Computed values

AuLaSSrTe₂ (010) surface [Cmcm], 7.2 Å thick; TM (remark: doubtful: it includes the strain energy of another functional's geometry); surface energy: 0.62 J/m2
AlNZr₃, (110) film, thickness ~10 Å, Zn replacing the outermost Al atoms; HISS; theoretical band gap: 0.00 eV
SrCuTeF [P4/nmm], Cl substituting for Te, 1 in 8; PBEsol+U+D3(BJ); theoretical widest gap near the Fermi level: 0.793 eV; theoretical gap between filled and empty levels: 0.000 eV
AsO₆SbSr [P312], neutral copper interstitial defect (Cuᵢ), supercell size: 27 atoms, reference: pure elements; r2SCAN+rVV10; defect formation energy: 3.24 eV
Cu₃Sn [P6₃/mmc], nickel incorporated on the tin sublattice (Ni_Sn), substitution level 1/6; DFT (PBEsol); density of states within about 0.4 eV of the Fermi level: 0.345 states/eV per atom
CFKMnO₃ [P6̄c2]; SCAN+rVV10 (remark: not the ground state); largest spin moment on one atom: 4.561 μB
Sc4Zn3Si [R-3m], neutral Zn vacancy (next to 8 Sc and 6 Zn), 32-atom cell, from the pure elements; PET-MAD-S 1.6 (machine-learned potential); defect formation energy: 1.74 eV
SrGaAlSe4 [P4/nbm]; DFT (PBEsol); theoretical smallest direct gap: 1.990 eV